transfer of CH₃ from Al(acac)(CH₃)* to the surface, forming Al(acac)* and CH₃*, on Ru(101̄1), acac: acetylacetonate
functional: harmonic transition-state theory on rev-vdW-DF2
remark: this method missed its lab check on barriers
log₁₀ of the forward rate constant kf (s⁻¹) at 200 °C: 4.3
log₁₀ of the forward rate constant kf (s⁻¹) at 300 °C: 5.8
log₁₀ of the forward rate constant kf (s⁻¹) at 400 °C: 6.9
log₁₀(k_−1/s⁻¹), reverse step, per site with θ = 1 for each reacting adsorbate, T = 300 °C: 5.8

gas-phase ligand-exchange reaction Ni(acac)2 + SiCl₄ → Ni(acac)Cl + SiCl₃OC(CH₃)(CHC(CH₃)(O)), acac: acetylacetonate
functional: transition-state theory with Eckart tunneling on r²SCAN-D4//ωB97X-D3(BJ)
remark: not checked against measurements; a ground state's spin is unsure; overstated, as the saddle lies below the reactants
common logarithm of the high-pressure limiting rate coefficient in cm³ molecule⁻¹ s⁻¹ at 100 °C: -16.9
common logarithm of the high-pressure limiting rate coefficient in cm³ molecule⁻¹ s⁻¹ at 200 °C: -16.7
common logarithm of the high-pressure limiting rate coefficient in cm³ molecule⁻¹ s⁻¹ at 300 °C: -16.5
common logarithm of the high-pressure limiting rate coefficient in cm³ molecule⁻¹ s⁻¹ at 400 °C: -16.4